{"formula": "reaction Mo(C6H6)(CO)3* → Mo(cyclo[CCHCHCHCHCH])(CO)3* + H* on Mo(110)", "xc": "r²SCAN+rVV10//rev-vdW-DF2", "remark": "the same calculation in rev-vdW-DF2 missed its lab check; it probably has a faster way to split", "forward barrier E_a,fwd, referenced to the adsorbed reactant [eV]": 1.29, "TS energy vs. gas-phase reactant [eV]": -4.56}
{"formula": "surface reaction CoO(Me-amd)(ads) → Co(Me-amd)(ads) + O(ads) on Co(0001)", "case": "Me-amd: N,N'-dimethylacetamidinate", "xc": "RPBE//rev-vdW-DF2", "forward barrier E_a,fwd, referenced to the adsorbed reactant [eV]": 1.20}
{"formula": "surface reaction CH₂CH(a) → CH₂(a) + CH(a) on ZrSi₂(021) terminated by Si (cell with c < a < b)", "xc": "rev-vdW-DF2", "remark": "this method missed its lab check", "forward barrier E_a,fwd, referenced to the adsorbed reactant [eV]": 0.94}
{"formula": "the reaction CH3C(C)OH* → CH2C(C)OH* + H* on Cu(111)", "xc": "rev-vdW-DF2", "remark": "this method missed its lab check", "forward barrier E_a,fwd, referenced to the adsorbed reactant [eV]": 1.69}
{"formula": "the reaction RuH(PF2)2(PF3)2* → Ru(PF2)2(PF3)2* + H* on Ru(0001)", "xc": "RPBE//rev-vdW-DF2", "remark": "a bond is so stretched that an adsorbate may be little more than its pieces", "forward barrier E_a,fwd, referenced to the adsorbed reactant [eV]": 0.06}
{"formula": "reaction AlH3(N(CH3)3)* → AlH2(N(CH3)3)* + H* on Al/Sc-terminated Al3Sc(111) precovered with 16.4 Al per nm²", "case": "1.16 nm² cell", "xc": "optB88-vdW//rev-vdW-DF2", "remark": "the same calculation in rev-vdW-DF2 missed its lab check on clean surfaces' barriers; the surface itself rearranges; the barrier may be too high, as the path starts above the reactants' lowest state", "forward barrier E_a,fwd, referenced to the adsorbed reactant [eV]": 0.55}
{"formula": "SiClI₃(a) → SiI₃(a) + Cl(a) step on the C49-TiSi₂(021) slab terminated by Si (bulk cell with a < c < b)", "xc": "rev-vdW-DF2", "remark": "this method missed its lab check; the path may rise further; only an estimate, as no saddle converged; further bonds break past the saddle", "forward barrier E_a,fwd, referenced to the adsorbed reactant [eV]": 0.19, "TS energy vs. gas-phase reactant [eV]": -0.42}
{"formula": "surface reaction SiF₄* → SiF₃* + F* on the Si-terminated MnP-type RhSi(011) surface (axes b < a < c)", "xc": "RPBE//rev-vdW-DF2", "forward barrier E_a,fwd, referenced to the adsorbed reactant [eV]": 1.04, "TS energy vs. gas-phase reactant [eV]": 1.14}
{"formula": "CCCC(a) → 2 C2(a) over Ir(111)", "xc": "r²SCAN+rVV10//rev-vdW-DF2", "remark": "the same calculation in rev-vdW-DF2 missed its lab check", "forward barrier E_a,fwd, referenced to the adsorbed reactant [eV]": 1.33}
{"formula": "the reaction Ti(NH2)F* → Ti(NH2)* + F* on N/Ti-terminated TiN(100)", "xc": "RPBE//rev-vdW-DF2", "forward barrier E_a,fwd, referenced to the adsorbed reactant [eV]": 1.62}
{"formula": "the reaction PF3* → PF2* + F* on Al-terminated RuAl(100)", "xc": "optB88-vdW//rev-vdW-DF2", "remark": "the same calculation in rev-vdW-DF2 missed its lab check; an adsorbate has partly split; the saddle has no imaginary mode on a rigid slab; the top lies below the separated reactants or products", "forward barrier E_a,fwd, referenced to the adsorbed reactant [eV]": -0.01}
{"formula": "surface decomposition of WF₆* to WF₅* + F* on the Si termination of tetragonal-phase WSi₂(112)", "xc": "optB88-vdW//rev-vdW-DF2", "remark": "the same calculation in rev-vdW-DF2 missed its lab check; the saddle is mainly another motion than the bond's breaking", "forward barrier E_a,fwd, referenced to the adsorbed reactant [eV]": 0.11, "TS energy vs. gas-phase reactant [eV]": -1.02}
{"formula": "surface reaction Rh(cyclo[CCHCHCHCH])(CH₂CHCHCH₂)_ads → Rh(CH₂CHCHCH₂)_ads + cyclo[CCHCHCHCH]_ads on Rh(111)", "xc": "r²SCAN+rVV10//rev-vdW-DF2", "remark": "the same calculation in rev-vdW-DF2 missed its lab check; the slab's lower magnetic state isn't used; the top lies below the separated reactants or products", "forward barrier E_a,fwd, referenced to the adsorbed reactant [eV]": 0.97}
{"formula": "AlHBr* -> AlH* + Br* on γ-TiAl(110) with Al termination", "xc": "r²SCAN+rVV10//rev-vdW-DF2", "remark": "the same calculation in rev-vdW-DF2 missed its lab check; the slab's lower magnetic state isn't used", "forward barrier E_a,fwd, referenced to the adsorbed reactant [eV]": 0.27}
{"formula": "splitting of surface-bound SiI₃N(C(CH₃)(NCH₃))(CH₃) into surface-bound SiI₂N(C(CH₃)(NCH₃))(CH₃) and one I adatom on the IrSi(011) slab terminated by silicon (bulk cell edges b < a < c)", "xc": "optB88-vdW//rev-vdW-DF2", "remark": "the same calculation in rev-vdW-DF2 missed its lab check; a lower, chelated state may have been missed", "forward barrier E_a,fwd, referenced to the adsorbed reactant [eV]": 0.06}
{"formula": "reaction SiH₂F₂* → SiHF₂* + H* on Ru/Si-terminated CsCl-type RuSi(110)", "xc": "rev-vdW-DF2", "remark": "this method missed its lab check; it probably has a faster way to split", "forward barrier E_a,fwd, referenced to the adsorbed reactant [eV]": 0.36, "TS energy vs. gas-phase reactant [eV]": -1.25}
{"formula": "cleavage of hydrogen from surface-bound CH₃CH₂CH₂N(CH₃)CH₃, with CH₃CHCH₂N(CH₃)CH₃ and H both staying adsorbed, on θ-CuAl₂(001) terminated by aluminum", "xc": "optB88-vdW//rev-vdW-DF2", "remark": "the same calculation in rev-vdW-DF2 missed its lab check", "forward barrier E_a,fwd, referenced to the adsorbed reactant [eV]": 1.34, "TS energy vs. gas-phase reactant [eV]": 0.20}
{"formula": "the reaction Ni(CH2CHCH2)(Cp)* → Ni(Cp)* + CH2CHCH2* on Al/Ni-terminated NiAl(110) precovered with 2.1 CH2CHCH2 per nm²", "case": "0.94 nm² cell", "xc": "r²SCAN+rVV10//rev-vdW-DF2", "remark": "the same calculation in rev-vdW-DF2 missed its lab check on clean surfaces' barriers; DFT didn't follow the whole path", "forward barrier E_a,fwd, referenced to the adsorbed reactant [eV]": 1.00, "TS energy vs. gas-phase reactant [eV]": 0.22}
{"formula": "Ti(CH₃)F₃* → TiF₃* + CH₃* on Al-terminated Al₃Ti(110)", "xc": "r²SCAN+rVV10//rev-vdW-DF2", "remark": "the same calculation in rev-vdW-DF2 missed its lab check", "forward barrier E_a,fwd, referenced to the adsorbed reactant [eV]": 0.92}
{"formula": "surface decomposition of SiF₂* to SiF* + F* on the Si termination of tetragonal-phase MoSi₂(112)", "xc": "RPBE//rev-vdW-DF2", "remark": "the surface itself rearranges", "forward barrier E_a,fwd, referenced to the adsorbed reactant [eV]": 0.72, "TS energy vs. gas-phase reactant [eV]": -0.61}
{"formula": "elementary step SiI₄* → SiI₃* + I* on the Si-terminated (210) surface of TiSi (cell with b < c < a)", "xc": "optB88-vdW//rev-vdW-DF2", "remark": "the same calculation in rev-vdW-DF2 missed its lab check; an adsorbate has partly split; it probably has a faster way to split", "forward barrier E_a,fwd, referenced to the adsorbed reactant [eV]": 0.07}
{"formula": "CO₂* → CO* + O* on Co/Si-terminated CoSi₂(110)", "xc": "RPBE//rev-vdW-DF2", "remark": "the reactant is unbound in this method, so this means little", "forward barrier E_a,fwd, referenced to the adsorbed reactant [eV]": 0.19}
{"formula": "the reaction Mo(N(CH3)2)(NH2)* → Mo(HN(CH3)2)(NH)* on Mo/N-terminated β-Mo2N(001)", "xc": "RPBE//rev-vdW-DF2", "forward barrier E_a,fwd, referenced to the adsorbed reactant [eV]": 1.63}
{"formula": "elementary step SiCl₂OH* + * → SiClOH* + Cl* on Mo₃Si(110) with Si termination", "xc": "RPBE//rev-vdW-DF2", "forward barrier E_a,fwd, referenced to the adsorbed reactant [eV]": 0.33}
{"formula": "the reaction SiH4* → SiH3* + H* on Co/Si-terminated CoSi(100)", "xc": "RPBE//rev-vdW-DF2", "remark": "the saddle has no imaginary mode on a rigid slab; it probably has a faster way to split; the saddle is mainly another motion than the bond's breaking", "forward barrier E_a,fwd, referenced to the adsorbed reactant [eV]": 0.11, "TS energy vs. gas-phase reactant [eV]": -0.40}
{"formula": "N(CH₃)₃* → CH₃N(CH₂)CH₃* + H* on Al/Rh-terminated RhAl(110)", "xc": "r²SCAN+rVV10//rev-vdW-DF2", "remark": "the same calculation in rev-vdW-DF2 missed its lab check", "forward barrier E_a,fwd, referenced to the adsorbed reactant [eV]": 0.76, "TS energy vs. gas-phase reactant [eV]": -0.37}
{"formula": "CH₃OH* dissociation into CH₃* and OH* on Ni(111)", "xc": "RPBE//rev-vdW-DF2", "forward barrier E_a,fwd, referenced to the adsorbed reactant [eV]": 1.83, "TS energy vs. gas-phase reactant [eV]": 1.83}
{"formula": "Hf(NH)I₂(a) → HfI₂(a) + NH(a), HfN(100), Hf/N termination", "xc": "r²SCAN+rVV10//rev-vdW-DF2", "remark": "the same calculation in rev-vdW-DF2 missed its lab check; the program warned about an electronic state", "forward barrier E_a,fwd, referenced to the adsorbed reactant [eV]": 2.34}
{"formula": "elementary step SiH₂Br* + * → SiHBr* + H* on NbSi₂(101̄2) with Si termination", "xc": "r²SCAN+rVV10//rev-vdW-DF2", "remark": "the same calculation in rev-vdW-DF2 missed its lab check; further bonds break past the saddle", "forward barrier E_a,fwd, referenced to the adsorbed reactant [eV]": 0.04}
{"formula": "dissociation of SiCl₃OCH(CH₂N(CH₃)₂)(CH₃)* into dmap* and SiCl₃* on Ni/Si-terminated NiSi(111)", "case": "dmap: 1-dimethylamino-2-propoxide", "xc": "RPBE//rev-vdW-DF2", "remark": "it probably has a faster way to split; only an estimate, as no saddle converged; the reactant is unbound in this method, so this means little", "forward barrier E_a,fwd, referenced to the adsorbed reactant [eV]": 1.73}
{"formula": "elementary step AlH(CH₃O)* + * → Al(CH₃O)* + H* on Al₃Ta(110) with Al termination", "xc": "rev-vdW-DF2", "remark": "this method missed its lab check; the saddle is mainly another motion than the bond's breaking; the top lies below the separated reactants or products", "forward barrier E_a,fwd, referenced to the adsorbed reactant [eV]": 0.78}